{"formula": "amorphous SiO₂ surface with an OH density of 4.1 nm⁻²", "case": "reaction O-H* + AlEt3 → O-AlEt2* + C2H6 (AlEt3 = triethylaluminium) at a full inhibitor layer of (dimethylamino)trimethylsilane (bound by SiMe3(NMe2) + H* → SiC3H9* + C2H7N; 2.8 per nm²), 1.45 nm² cell, gas at 10 Pa", "xc": "transition-state theory on optB88-vdW//r2SCAN+rVV10", "remark": "not checked against measurements; one patch of a glass that a learned potential made; the slab has a lower form; with estimated vibrations", "log10 of the net rate per site in s⁻¹ at 150 °C, for this reaction in the absence of competing ones": -13.8, "log10 of the net rate per site in s⁻¹ at 250 °C, for this reaction in the absence of competing ones": -11.8, "log10 of the net rate per site in s⁻¹ at 350 °C, for this reaction in the absence of competing ones": -10.5}